First-principles data

formula	symmetry	system	functional	remark	result
anatase TiO2	-	Co substituting for Ti, net spin moment: 3 μB for charge +2, 2 μB for charge +1, metastable defect configuration for charge +1	r2SCAN	the same atoms are lower as another defect; the spin is unsure; the host also self-traps holes; such energies were too low in their lab check	vertical excitation energy from the VBM to the defect level, initial charge state +2 1.07 eV
baddeleyite-type HfO2	-	Li–Sn complex (Li_i–Sn_Hf), spin magnetic moments of 0 and 1 μB in charge states +1 and 0, respectively	r2SCAN	one charge is never the lowest (negative U); such energies were too low in their lab check	vertical photoionization energy for electron emission from charge state 0 2.08 eV
hexagonal La2O3	P-3m1, no. 164	Sb substituting for La, net spin moment: 0 μB for charge +2, 1 μB for charge +1, metastable defect configuration for charge +1	r2SCAN	one charge is never the lowest (negative U); such energies were too low in their lab check	vertical photoionization energy for electron emission from charge state +1 3.93 eV
rutile SnO2	P4_2/mnm, no. 136	P substituting for O, spin magnetic moments of 1 and 0 μB in charge states +4 and +3, respectively	HISS	it has rearranged away from the named sites; one charge is never the lowest (negative U); the same atoms are lower as another defect; an unsure charge correction; such values missed their lab check	vertical photoionization energy for electron emission from charge state +3 1.65 eV; vertical emission energy for radiative capture of a hole by the defect in charge state +3 2.40 eV
alpha-quartz SiO2	P3221	N on O's site next to interstitial H, net spin 1 μB at charge -1 and 0 μB at charge -2, in a metastable form at charge -2	DD-r²SCAN	one charge is never the lowest (negative U); the pair isn't bound at some charges; such values missed their lab check	vertical photoionization energy for electron emission from charge state -2 5.12 eV; vertical emission energy for radiative capture of a hole by the defect in charge state -2 5.46 eV